{"compound": "water-induced Si–C bond rupture facilitated by aqueous NH3 in the organosilicate low-k model compound Si(OSiH3)(OH)2-CH3", "system": "3 added explicit waters, c(etchant) = 1 mol/L, along the associative path", "method": "ωB97M-V/SMD//B3LYP-D4", "remark": "this method missed its lab check", "Gibbs energy of the reactant complex relative to the separated reactants (25 °C) [kJ/mol]": 21.8, "Gibbs energy of the first transition state relative to the separated reactants (Si-O forms and H transfer, 25 °C) [kJ/mol]": 62.3, "Gibbs energy of the intermediate relative to the separated reactants (adduct, 25 °C) [kJ/mol]": 62.1, "Gibbs energy of the second transition state relative to the separated reactants (Si-C breaks and H transfer, 25 °C) [kJ/mol]": 153.6, "Gibbs energy of the product complex relative to the separated reactants (25 °C) [kJ/mol]": -72.3}